First-principles data

Q: What does DFT (PBEsol) give for Hf2SnAs3 (space group #115)?
A: The resistivity times mean free path, ρλ (in the basal plane) is 16.94 10⁻¹⁶ Ω m², the resistivity times mean free path, ρλ (along c) is 40.04 10⁻¹⁶ Ω m², the Poisson's ratio (Hill average) is 0.303, the longitudinal speed of sound in a polycrystal is 4.307 km/s, the transverse speed of sound in a polycrystal is 2.289 km/s and the elastic Debye temperature is 282.4 K.

Q: What does DFT (PBEsol) give for MgBeSn2P2As2 (space group #1) (+2% biaxial strain in the (001) plane) (remark: without LO-TO splitting)?
A: The highest zone-center phonon frequency is 519 cm⁻¹.

Task: estimate the optB86b-vdW result for Pb2CuAuO4 (space group P4/mmm) (on the lattice of Ba2CuAuO4).
Answer: density of states within about 0.2 eV of the Fermi level 0.532 states/eV per atom

Q: What does WC give for TaNbSi (space group Fmmm)?
A: The volume is 16 Å³ per atom.

Task: estimate the DFT (r2SCAN) result for silicon carbide (space group #44) (+1.6% biaxial strain in the (100) plane, other dimensions held).
Answer: mean distance to the nearest neighbour 1.787 Å, shortest distance from Si to its first shell of neighbours 1.907 Å and longest distance from Si to its first shell of neighbours 1.950 Å

Q: What does evGW0@r²SCAN give for K2NaH2F (space group #8)?
A: The theoretical smallest direct gap is 6.829 eV.

Q: What does HISS give for Ga2AlBP4 (space group #160) (on the lattice of Ga2AlBAs4)?
A: The theoretical smallest direct gap is 1.698 eV.

Task: estimate the hybrid DFT (HSE06) result for SrZn2P (space group #119) (on the lattice of SrAu2P).
Answer: density of states within about 0.2 eV of the Fermi level 0.302 states/eV per atom and mean Fermi velocity 6.546 10⁵ m/s

Q: What does hybrid DFT (HSE06) give for CoGaGe (space group P4/nmm) (remark: doubtful)?
A: The volume is 14 Å³ per atom.

Task: estimate the hybrid DFT (HSE06) result for BaSrCaAs2 (space group #36).
Answer: theoretical band gap 1.7 eV

Q: What does hybrid DFT (HSE06) give for SrMg2InSn (space group #107) (+1.8% shear strain between [110] and [001])?
A: The lowest optical phonon at the zone centre (negative if imaginary) is 72.43 cm⁻¹.

Q: What does SevenNet-0 (machine-learned potential) give for Ca3As2P (space group P-62m) (+1.5% uniaxial strain along [0001])?
A: The volume is 26 Å³ per atom.